{"formula": "triclinic FrCl4", "sg": "P1", "xc": "r2SCAN+rVV10 shifted to the HSE06 gap", "computed absorption onset relative to the band gap [eV]": 0.00, "optical absorption edge at 10 μm⁻¹ (direct transitions only) [eV]": 3.03, "coefficient of direct absorption for 589 nm light [per μm]": 0.00, "ideal PCE at 0.5 μm absorber thickness (direct transitions only) [%]": 4.2}
{"formula": "tetragonal Y4ZrSb5", "sg": "I4/mmm", "xc": "r2SCAN+rVV10", "R(450 nm) [%]": 41, "R(550 nm) [%]": 39, "R(633 nm) [%]": 38, "R(650 nm) [%]": 38}
{"formula": "tetragonal SrAgSn3", "sg": "I4mm", "xc": "r2SCAN meta-GGA", "density of states at the Fermi level [per eV per atom]": 0.26}
{"formula": "Hf2Rh2SbAs", "sg": "Pm", "xc": "r2SCAN + SOC", "ΔSO [eV]": 0.056, "VB spin splitting [meV]": 13, "valence-band linear Rashba/Dresselhaus spin-splitting coefficient [eV Å]": 0.21, "conduction-band spin splitting Δc [meV]": 0.00}
{"formula": "tetragonal Y2Ir5GaB2", "sg": "P4/mbm", "case": "193Ir Mössbauer spectroscopy", "xc": "r2SCAN meta-GGA", "mean isomer shift δ with respect to metallic iridium [mm/s]": -0.24}
{"formula": "GdAgP4O12", "sg": "P21/c", "xc": "r2SCAN shifted to the HSE06 gap", "refractive index in the long-wavelength limit": 1.64, "clamped-ion dielectric permittivity ε(∞)": 2.69, "real part of the complex refractive index at 589 nm": 1.65, "long-wavelength birefringence": 0.033, "birefringence value (Δn) at λ = 589 nm": 0.035, "Abbe coefficient": 78}
{"formula": "monoclinic La4RhSi", "sg": "C2/c", "xc": "r2SCAN meta-GGA", "bandwidth of hyperbolic dispersion [eV]": 0.00, "⟨ε2^inter⟩ (800–2500 nm)": 41}
{"formula": "monoclinic BaBSe3", "sg": "P2_1/c", "xc": "r2SCAN meta-GGA", "r²SCAN energy gap without spin-orbit interaction [eV]": 1.54}
{"formula": "tetragonal HfNb2Au", "sg": "P4mm", "xc": "r2SCAN meta-GGA", "number of electrons in occupied 5d states per Hf atom": 3.0, "DOS-weighted average of E − EF over occupied Hf 5d states [eV]": -2.04, "number of electrons in occupied 4d states per Nb atom": 4.3, "DOS-weighted average of E − EF over occupied Nb 4d states [eV]": -1.68, "number of electrons in occupied 5d states per Au atom": 9.5, "DOS-weighted average of E − EF over occupied Au 5d states [eV]": -5.39}
{"formula": "LaCoGa4", "sg": "Pmma", "xc": "r2SCAN meta-GGA", "number of electrons in occupied 5d states per La atom": 2.2, "DOS-weighted average of E − EF over occupied La 5d states [eV]": -2.92, "number of electrons in occupied 4f states per La atom": 0.2, "DOS-weighted average of E − EF over occupied La 4f states [eV]": -1.72, "number of electrons in occupied 3d states per Co atom": 8.0, "DOS-weighted average of E − EF over occupied Co 3d states [eV]": -2.06}
{"formula": "C14H13ClN2PdS", "sg": "P-1", "xc": "HSE06 hybrid DFT", "computed band gap Eg [eV]": 2.3}
{"formula": "monoclinic Cs2Li2SrF7", "sg": "C2/m", "xc": "r2SCAN meta-GGA", "net magnetization [μB per atom]": 0.1}
{"formula": "rhombohedral Nd2(C3H2O6)3·6H2O", "sg": "R32", "xc": "r2SCAN+rVV10", "bulk elastic modulus [GPa]": 40}
{"formula": "trigonal MgPt2Zn3Si2", "sg": "P3m1", "xc": "r2SCAN meta-GGA", "CIE 1976 lightness": 75, "a*": -1, "CIELAB b*": -6, "C*": 6}
{"formula": "monoclinic FeNiP6", "sg": "C2/m", "xc": "r2SCAN meta-GGA", "elastic constant C11 [GPa]": 299, "elastic constant C12 [GPa]": 65.5, "elastic constant C13 [GPa]": 77.1, "elastic constant C22 [GPa]": 320, "elastic constant C23 [GPa]": 64.9, "elastic constant C33 [GPa]": 318}
{"formula": "tetragonal PtCuGa4", "sg": "P4/mmm", "xc": "r2SCAN meta-GGA", "number of electrons in occupied 5d states per Pt atom": 8.9, "DOS-weighted average of E − EF over occupied Pt 5d states [eV]": -4.08, "number of electrons in occupied 3d states per Cu atom": 9.6, "DOS-weighted average of E − EF over occupied Cu 3d states [eV]": -3.85, "number of electrons in occupied 4s states per Ga atom": 1.1, "DOS-weighted average of E − EF over occupied Ga 4s states [eV]": -6.58}
{"formula": "monoclinic HfPt3Al", "sg": "C2/m", "xc": "r2SCAN meta-GGA", "⟨ε2^inter⟩ (800–2500 nm)": 32}
{"formula": "K2NbBr6", "sg": "I4/mmm", "xc": "r2SCAN+rVV10 shifted to the HSE06 gap", "computed absorption onset relative to the band gap [eV]": 0.49, "optical absorption edge at 10 μm⁻¹ (direct transitions only) [eV]": 3.33, "coefficient of direct absorption for 589 nm light [per μm]": 0.14, "ideal PCE at 0.5 μm absorber thickness (direct transitions only) [%]": 8.7}
{"formula": "monoclinic CuPO4", "sg": "Cc", "xc": "r2SCAN+rVV10", "closest P–O contact distance [angstrom]": 1.52, "closest Cu–O contact distance [angstrom]": 1.82}
{"formula": "Sr3Au4In2", "sg": "C2/m", "xc": "r2SCAN meta-GGA", "Sr 4d contribution to N(EF) in states per eV per Sr atom": 0.54, "Au 5d contribution to N(EF) in states per eV per Au atom": 0.072, "In 5s contribution to N(EF) in states per eV per In atom": 0.062, "In 5p contribution to N(EF) in states per eV per In atom": 1.02}
{"formula": "Cs4AmF10", "sg": "C2/m", "xc": "r2SCAN meta-GGA", "ΔHf [eV per atom]": -2.9}
{"formula": "Cs2AgScCl6", "sg": "Fm-3m", "xc": "HSE06 hybrid DFT", "computed minimum direct band gap [eV]": 4.91, "computed SOC-corrected band gap [eV]": 4.87}
{"formula": "monoclinic C18H19BrO2", "sg": "P2_1", "xc": "r2SCAN+rVV10", "Bader partial charge averaged over C sites [e]": 0.10, "Bader partial charge averaged over H sites [e]": 0.04, "Bader partial charge averaged over O sites [e]": -1.19, "Bader partial charge averaged over Br sites [e]": -0.16}
{"formula": "tetragonal KNa2Zn2F7", "sg": "I4/mmm", "xc": "r2SCAN shifted to the HSE06 gap", "refractive index in the long-wavelength limit": 1.42, "clamped-ion dielectric permittivity ε(∞)": 2.03, "real part of the complex refractive index at 589 nm": 1.43, "long-wavelength birefringence": 0.005, "birefringence value (Δn) at λ = 589 nm": 0.005, "Abbe coefficient": 88}